First-principles data

formula; space group; system; method; remark; result
adsorbed CH2N on Mo(321); -; -; rev-vdW-DF2; -; "net Bader charge on the adsorbate -1.22 e; work function change on adsorption (one adsorbate per 1.11 nm²) -0.09 eV; highest harmonic wavenumber of the adsorbate 2758 cm-1"
HfO2 in the monoclinic P21/c phase with Zr on 75% of cation sites, the dopants occupying adjacent cation planes in turn, planes perpendicular to the polar-phase b axis; -; no applied stress or strain, modeled with a Zr24Hf8O64 cell; r²SCAN+rVV10; not checked against measurements; energy relative to the polar Pca21 phase -36.3 meV per formula unit
slab of Si(001) with an otherwise unterminated 2×1 surface; -; loss peak (mostly the Si-H stretch of SiH bonded to three Si) in the infrared difference spectrum (after less before, reacting groups only, field normal to the surface, 20 cm-1 line width) of the step H* + H* → H2(g) (at the two atoms of one dimer (Si-H and Si-H)), cell area 2.4 nm²; r²SCAN+rVV10; the product may have lower forms; harmonic wavenumber 2169 cm-1
TiSi2; Fddd; C54 structure, axes b < a < c, in biaxial tension in (100), equal strains in the plane, free along its normal; r²SCAN; -; "strain normal to the plane (at 0.8% biaxial strain) -0.1 %; strain normal to the plane (at 2% biaxial strain) -0.3 %; strain normal to the plane (at 4% biaxial strain) -0.5 %; strain normal to the plane (at 6% biaxial strain) -0.7 %; strain normal to the plane (at 8% biaxial strain) -1.1 %"
CH3C* dissociation to CH2C* + H* on the Ti5Si3(0001) surface exposing both Si and Ti; -; -; harmonic transition-state theory on optB88-vdW//rev-vdW-DF2; "the same calculation in rev-vdW-DF2 missed its lab check on barriers; the program warned about an electronic state; the barrier may be too low, as DFT didn't follow the whole path"; "log10 of the forward rate constant in s⁻¹ (200 °C) 5.6; log10 of the forward rate constant in s⁻¹ (300 °C) 7.0; log10 of the forward rate constant in s⁻¹ (400 °C) 7.9; log10 of the backward rate constant in s⁻¹ (300 °C, per site at unit coverages) 0.0"
cleavage of the Si–N bond by H3PO4 in water for the Si(NH2)3-NHSi(CH3)3 cluster model of SiCN; -; with 3 extra explicit water molecules and 1 M etchant, via an associative route; ωB97M-V/SMD//B3LYP-D4; this method missed its lab check; "electronic energy of the third intermediate relative to the separated reactants (adduct) -150.3 kJ/mol; electronic energy of the fourth transition state relative to the separated reactants (H transfer) -133.2 kJ/mol; electronic energy of the fourth intermediate relative to the separated reactants (adduct) -155.0 kJ/mol; electronic energy of the fifth transition state relative to the separated reactants (H transfer) -140.1 kJ/mol; electronic energy of the fifth intermediate relative to the separated reactants (adduct) -151.8 kJ/mol; electronic energy of the sixth transition state relative to the separated reactants (Si-O forms) -115.9 kJ/mol"
bare Ru(0001); -; "reaction C3H8ClSi* + H2 → SiMe3Cl + H* at a full inhibitor layer of chlorotrimethylsilane (bound by SiMe3Cl → SiC3H8Cl* + ½ H2; 1.9 per nm²), 1.57 nm² cell"; rev-vdW-DF2//r²SCAN+rVV10; "r2SCAN+rVV10 missed its lab check on layers' densities and losses; some of the layer's molecules broke further as it was packed; the reference surface relaxed to a lower form; the surface rearranged as it relaxed"; "reaction energy (from the separated reactants to the separated products) -0.15 eV; reaction energy (from the separated reactants to the separated products, with the surface annealed) -0.49 eV"
free-standing (001) slab of monoclinic (P21/c) HfO2 with 6 cation layers; -; clean surface, 1×2 supercell; r²SCAN on r²SCAN+rVV10 geometries; not checked against measurements; "surface energy (mean of both faces) 1.69 J/m2; energy relative to the bulk monoclinic (P21/c) phase 462.2 meV per cation; magnitude of the difference between its faces' vacuum levels 0.00 eV"
electron-attachment-induced dissociation of gaseous PtI into Pt⁻ and a neutral iodine atom; -; -; ωB97M-V//ωB97X-D3(BJ); "not checked against measurements; unsure, as CCSD(T) disagrees; includes a large, rough spin-orbit shift"; thermochemical threshold energy at 0 K 0.77 eV
cleavage of an isolated Mo(NH3)⁻ ion into Mo⁻ and neutral NH3; -; -; ωB97M-V//ωB97X-D3(BJ); "not checked against measurements; the ion is at best metastable"; dissociation energy at 0 K -0.09 eV
non-crystalline In2O3; -; In atom (bonded to 5 O at 2.03 to 2.20 Å), sample 4, generated by quenching, no defect introduced; r²SCAN with semicore states; "such values missed their lab check, which had only other elements; a learned potential made the glass"; quadrupole coupling C_Q of ¹¹⁵In 166 MHz
third intermediate in the aqueous cleavage of the Si-N bond of Si(NH2)3-NHSi(OH)3 (a cluster model of silicon nitride) by F⁻; -; "3 further explicit waters, etchant at 1 mol/L, associative path; at this point: adduct"; B3LYP-D4/C-PCM; -; "Si-N distance (bond to the leaving group) 1.855 Å; Si-F distance (new bond) 1.710 Å; angle between the new bond and the bond to the leaving group 90 degrees"
wurtzite GaN; P6_3mc; Cr(Ga), charge +1, spin 1, about C3v symmetry, nucleus: N with 4 Ga at 1.94 to 1.95 Å, 3.75 Å from the atom with the most spin, mean of 6 alike; HSE; -; "isotropic ¹⁴N hyperfine coupling a 0.45 MHz; axial ¹⁴N hyperfine coupling b (A∥ = a + 2b) 0.12 MHz; quadrupole coupling eQVzz/h of ¹⁴N -0.10 MHz; field-gradient asymmetry η 0.55; net spin on the atom (in its Voronoi cell) 0.002 electrons; net p spin on the atom (in its PAW sphere) 0.001 electrons"
the reaction N2O* → N2* + O* on Co(0001); -; -; r²SCAN+rVV10//rev-vdW-DF2; "the same calculation in rev-vdW-DF2 missed its lab check; the top lies below the separated reactants or products"; "activation barrier from the adsorbed reactant -0.04 eV; energy of the transition state relative to the gas-phase reactant -0.97 eV"
MoSi2; I4/mmm; copper diffusion by exchange with a vacancy, substitutional on the Mo site, paired with V_Mo; r²SCAN; "not checked against measurements; an upper bound; activation energies built on it missed their lab check"; "migration barrier (within the (001) plane) 6.31 eV; upper bound on the migration barrier (in all three dimensions) 6.82 eV; top of the highest hop in which the guest moves (above the lowest guest-vacancy pair) 2.59 eV"
H/Ge(110) at a coverage of one H on every top-layer Ge atom; -; etch step (*Ge)(*GeH)2GeH + H2O(g) → (*Ge)(*GeH)2Ge(OH) + H2(g) (H2O replacing H), 1.36 nm² surface cell; r²SCAN+rVV10; -; length of the new Ge-O bond in the product 1.81 Å